Calculated properties

- monoclinic Zr(NH2)2F2 in C2/m: r2SCAN+rVV10 splitting of the top two valence bands 1.64 eV
- cubic In3Te4 in P-43m: r2SCAN+rVV10 DOS at the Fermi level 0.50 per eV per atom
- Pd6Zn5Sb in Cmmm: r2SCAN average Bader charge of Pd -0.45 e, average Bader charge of Zn 0.48 e, average Bader charge of Sb 0.31 e
- monoclinic La4GeAs2Te in P2/m: r2SCAN+rVV10 number of electrons in occupied 5d states per La atom 2.0, number of electrons in occupied 4f states per La atom 0.2, EF-referenced center of mass of the occupied La 4f partial DOS -1.51 eV, number of electrons in occupied 4s states per Ge atom 1.4, EF-referenced center of mass of the occupied Ge 4s partial DOS -7.14 eV, number of electrons in occupied 4p states per Ge atom 3.1
- hexagonal Er2NiAs2 in P63/mmc: r2SCAN DOS at the Fermi level 0.22 per eV per atom
- KDy2Cl7 in P21/c: r2SCAN+rVV10 elastic constant C11 51.4 GPa, elastic constant C12 19.8 GPa, elastic constant C13 8.8 GPa, elastic constant C22 65.8 GPa, elastic constant C23 16.7 GPa, elastic constant C33 21.6 GPa
- tetragonal LaCuAgSi2 in I-4m2: r2SCAN ρλ along the worst axis 18.7 ×10⁻¹⁶ Ω m²
- ilmenite-type CuVO3 in R-3: r2SCAN number of electrons in occupied 3d states per Cu atom 9.5, Cu 3d-band center vs. VBM (occupied states) -1.17 eV, number of electrons in occupied 3d states per V atom 3.0, V 3d-band center vs. VBM (occupied states) -4.58 eV, number of electrons in occupied 2p states per O atom 4.9, O 2p-band center vs. VBM (occupied states) -4.92 eV
- monoclinic Ca2(OH)2IBr in Cm: r2SCAN E_f -2.09 eV atom⁻¹
- rhombohedral PdTiF6 in R-3: r2SCAN maximum sphere-projected spin moment 1.45 Bohr magnetons
- cubic Mg4Ir7Ge6 in Im-3m: r2SCAN Ir–Ge nearest-neighbor distance 2.50 Å, Mg–Ir nearest-neighbor distance 2.86 Å
- rhombohedral CaTiMo(PO4)3 in R3c: r2SCAN+U energy above the hull (EAH) 13 meV per atom, mass density 3.25 g/cm^3